Compound  Symmetry  Case  Functional  Result
InAl4PSb4  I-4, #82  1 GPa  HSEsol  calculated band-gap energy 1.7 eV
Fe7GaN2  P4/mmm, #123  -  PET-OMat-S (machine-learned potential)  elastic stiffness constant C44 38.60 GPa; ν_VRH 0.336; polycrystalline P-wave velocity 5.249 km s⁻¹; vt (polycrystal) 2.610 km s⁻¹; Debye temperature from elastic constants 394.4 K
Au8Li  I4/mmm, #139  -  HISS  calculated band-gap energy 0.0 eV
VTiTaB3  Imm2  -  rev-vdW-DF2  N(E) within ~0.2 eV of EF 0.285 states/eV per atom